| compound | symmetry | system | lab value | method | ΔHf [eV per atom] |
|---|---|---|---|---|---|
| ZnCs3F5 | I4/mcm | - | - | r²SCAN | -2.83 |
| SnSc2S4 | Pnma | - | - | r²SCAN | -1.68 |
| AlIn3Sb2As2 | P2221 | - | - | r2SCAN+rVV10 | -0.30 |
| rock-salt TaC | Fm-3m | no spin | TaC (fcc, Fm-3m): formation enthalpy -150.7 kJ/mol (298 K) | r²SCAN | -0.69 |